Ti substituting for Si at the (131) twin boundary in C54 TiSi2, one antisite atom per 0.73 nm², with a the shortest axis and c the longest; RPBE (remark: not checked against measurements); E_seg at the most stable segregation site, relative to a substitutional site in bulk TiSi2 (negative if bound): -0.91 eV